DFT results

Within vdW-DF-C09, Cd substituting for Au in Rb4Au2SbBi [Amm2] (1 in 8) (remark: doubtful) is found to have a total spin magnetic moment of the cell of 0.244 μB and a highest spin magnetic moment among all atomic sites of 0.048 μB.
A neutral Ba vacancy defect (site 2 of 2) in Ba3Rh2BiO9 [P-3m1] (30-atom cell, from the pure elements) was studied in r²SCAN, where its ΔEf equals 8.08 eV.